Q: What does r2SCAN+D3(BJ) give for a 2D form of monoclinic Sr2SnI6 (space group C2/m, No. 12) (number of layers: 1)?
A: The computed smallest direct gap is 3.061 eV.

Task: estimate the HSE06 result for the (001) surface of LiGaSi2O6 (space group C2/c) (9.9 Å film).
Answer: computed smallest direct gap 4.046 eV

Task: estimate the HISS result for orthorhombic Cs2PdTe2(100) surface (space group Immm, No. 71) (4.1 Å thick film).
Answer: computed smallest direct gap 1.487 eV

Task: estimate the HSEsol result for a sheet of Sc2BiSbTe6 (space group Pm) (1 layer).
Answer: computed smallest direct gap 1.567 eV